| Compound | Space group | Case | Method | Density of states within about 0.4 eV of the Fermi energy [states/eV per atom] |
|---|---|---|---|---|
| ordered Sc<sub>1.5</sub>In<sub>0.5</sub>HfN<sub>3</sub> | #6 | neutral antisite scandium on the hafnium sublattice (Sc<sub>Hf</sub>) (site 1 of 2), 24-site supercell | GGA-PBEsol | 0.163 |
| Cu3AsS4 | I-42m | - | r2SCAN+SOC | 0.181 |